First-principles data

formula  case  method  remark  result
clean Si(001)-(2×1) capped with a single atomic layer of Sb  neutral Pb atom on Si's site, surface supercell of 2.36 nm²  RPBE//r²SCAN+rVV10  r2SCAN+rVV10 missed its lab check; includes a rearrangement of the surface  E_seg(9→3), site below a dimer row, negative = favourable 0.14 eV
clean Si(001)-2×1 at an in-plane strain of +3.0%  neutral Ga atom on Si's site, surface supercell of 2.51 nm²  RPBE//r²SCAN+rVV10  r2SCAN+rVV10 missed its lab check; a bare dimer is flat rather than buckled in some state; a structure isn't fully relaxed; includes a rearrangement of the surface; on this stretched face a flat dimer may be lower; the reference has a trapped carrier, so it depends on that one's depth  E_seg(9→3), site below a dimer row, negative = favourable -0.67 eV; E(layer 4, under a dimer row) − E(layer 9) -1.17 eV